Calculated properties

gaseous Ti(SiCl3)I3
functional: ωB97X-D3(BJ)
dipole moment μ: 2.30 D

P–Tc pair (neutral atoms, isolated), lowest state found, positive when the dipole vector (− to +) points toward Tc
functional: scalar-relativistic r²SCAN
μ(R = 1.1 Å): 1.26 D
μ(R = 1.2 Å): 0.40 D
μ(R = 1.3 Å): -0.87 D
μ(R = 1.4 Å): -0.09 D
μ(R = 1.5 Å): 0.51 D
μ(R = 1.6 Å): 0.99 D

gaseous CrS, name: chromium monosulfide
functional: ωB97M-V without VV10//ωB97X-D3(BJ)
remark: spin-contaminated
μ: 5.87 D

gaseous SbCl3(NHMe2)
functional: PBE0-D3(BJ)
electric dipole moment: 6.57 D
HOMO energy level: -7.46 eV
calculated frontier orbital energy gap: 5.84 eV
ZPE correction to the electronic energy: 258.4 kJ/mol
absolute entropy at 298 K (standard state): 453 J/(mol K)
strongest IR band position (harmonic): 316 cm-1